Co$_4$Ni$_4$PdPt$_4$ (I4/m) / GGA-PBEsol / electronic density of states near the Fermi level (within about 0.4 eV): 1.194 states/eV per atom / spin polarization near the Fermi level: -56.38 % / maximum site-projected spin moment: 1.826 Bohr magnetons / Co$_4$Pt$_5$Ni$_4$–Co$_4$Pd$_5$Ni$_4$ mixing energy (I4/m endmembers as reference): -14.39 meV per atom
Ni$_5$Pt(110) surface (P4/mmm), t$_{film}$ = 7.3 Å / HSE (remark: doubtful: the run may have ended in a false, metastable or unconverged electronic or spin state) / work function φ: 4.40 eV